Computed values

[ωB97M-V//r²SCAN+rVV10] a-Al2O3 with an OH site density of 7.2 sites/nm², inhibitor layer of bis(dimethylamino)dimethylsilane (bound by SiMe2(NMe2)2 + H* → SiC4H12N* + C2H7N), 1.11 nm² of surface per supercell (remark: r2SCAN+rVV10 missed its lab check on layers' densities and losses; one patch of a glass that a learned potential made; the full layer is bonded otherwise than a lone molecule; the slab has a lower form): saturation uptake per unit area, until sites run out or further molecules gain over 0.6 eV less than the first = 1.8 molecules per nm²
[RPBE//r²SCAN+rVV10] bare Mo(110), inhibitor layer of p-toluidine (bound by toluidine → C7H8N* + ½ H2), 1.54 nm² cell (remark: r2SCAN+rVV10 missed its lab check on layers' densities and losses): saturation uptake per unit area, until sites run out or further molecules gain over 2.0 eV less than the first = 2.0 molecules per nm²
[ωB97M-V//r²SCAN+rVV10] a-HfO2 with an OH site density of 6.7 sites/nm², inhibitor layer of methanethiol (bound by MeSH + OH* → CH3S* + H2O), 1.19 nm² of surface per supercell (remark: r2SCAN+rVV10 missed its lab check on layers' densities and losses; one patch of a glass that a learned potential made): saturation uptake per unit area, until sites run out or further molecules gain over 0.5 eV less than the first = 3.3 molecules per nm²
[r²SCAN+rVV10] (2×1)-reconstructed Si(100) with each dimer capped by one OH and one H (OH groups all on the same side of the row), inhibitor layer of (dimethylamino)trimethylsilane (bound by SiMe3(NMe2) + H* → SiC3H9* + C2H7N), 1.18 nm² of surface per supercell (remark: this method missed its lab check on layers' densities and losses): saturation uptake per unit area, until sites run out or further molecules gain over 0.5 eV less than the first = 3.4 molecules per nm²
[RPBE//r²SCAN+rVV10] clean W(110), inhibitor layer of phenylphosphonic acid (bound by PhPO3H2 → PC6H6O3* + ½ H2), 1.48 nm² of surface per supercell (remark: r2SCAN+rVV10 missed its lab check on layers' densities and losses): saturation uptake per unit area, until sites run out or further molecules gain over 2.0 eV less than the first = 2.0 molecules per nm²
[RPBE//r²SCAN+rVV10] clean Cu(111), inhibitor layer of pivalic acid (bound by tBuCOOH → C5H9O2* + ½ H2), 1.48 nm² of surface per supercell (remark: r2SCAN+rVV10 missed its lab check on layers' densities and losses): saturation uptake per unit area, until sites run out or further molecules gain over 0.6 eV less than the first = 2.7 molecules per nm²
[optB88-vdW//r²SCAN+rVV10] a-SiO2 with an OH site density of 4.1 sites/nm², inhibitor layer of acetylacetone (enol) (bound by Hacac → C5H7O2* + H*, opening a bond of the surface), 1.45 nm² of surface per supercell (remark: r2SCAN+rVV10 missed its lab check on layers' densities and losses; one more molecule would fit; one patch of a glass that a learned potential made; the slab has a lower form; this layer may not form): saturation uptake per unit area, until sites run out or further molecules gain over 0.7 eV less than the first = 1.4 molecules per nm²
[RPBE//r²SCAN+rVV10] clean Ru(0001), inhibitor layer of benzenethiol (bound by PhSH → C6H5* + S* + ½ H2), 1.57 nm² of surface per supercell (remark: r2SCAN+rVV10 missed its lab check on layers' densities and losses; the first product reacted further; this form may be reached only by further steps): saturation uptake per unit area, until sites run out or further molecules gain over 2.0 eV less than the first = 2.5 molecules per nm²
[optB88-vdW//r²SCAN+rVV10] bare TiN(100), inhibitor layer of butanoic acid (bound by nPrCOOH → C4H7O2* + ½ H2), 1.78 nm² cell (remark: r2SCAN+rVV10 missed its lab check on layers' densities and losses; its electronic state is in doubt): saturation uptake per unit area, until sites run out or further molecules gain over 1.6 eV less than the first = 5.6 molecules per nm²